First-principles data

cubic diamond (C), C vacancy paired with substitutional O, charge -2, spin 1, about Cs symmetry, nucleus: O with 2 C at 1.40 Å, part of the defect, 2.39 Å from the atom with the most spin
functional: r²SCAN on HSE06 geometries
¹⁷O CQ: -13.0 MHz
Voronoi spin population of the atom: 0.021 electrons

interstitial Cu in amorphous ZrO₂, charge +2, mean over cells' lowest sites
functional: r²SCAN
remark: this method missed its lab check; a learned potential made the glass
nearest-neighbor distance of Cu: 1.93 Å

diamond-cubic Ge, substitutional Os, net spin 0 μB at charge 0 and 1 μB at charge -1
functional: DD-r²SCAN
remark: one charge would lose its carrier to a band; such values missed their lab check
lattice relaxation energy in charge state 0, starting from the relaxed structure of charge state -1: 0.09 eV
Huang–Rhys factor in charge state 0, starting from the geometry of charge state -1: 7.1
effective phonon energy ħΩ in charge state 0, along the 0/-1 configuration coordinate: 12 meV
effective phonon energy ħΩ in charge state -1, along the 0/-1 configuration coordinate: 9 meV
free-to-bound emission linewidth at 0 K (hole capture in charge state -1): 0.08 eV

oxidation of the Ge–Si bond in the SiGe cluster model Ge(SiH₃)F₂-SiH₃ by H₂O₂ in aqueous solution, 3 further explicit waters, etchant at 1 mol/L, multistep oxidation
functional: ωB97M-V/C-PCM//B3LYP-D4
remark: this method missed its lab check; ωB97M-V's barriers for Ge and SiGe are far above those from measured etch rates
largest free energy barrier at 25 °C measured from the reactants or any preceding minimum: 80.1 kJ mol⁻¹
log10 of the reaction rate per bond in 1/s from the Eyring equation at 25 °C with 1 M etchant: -1.2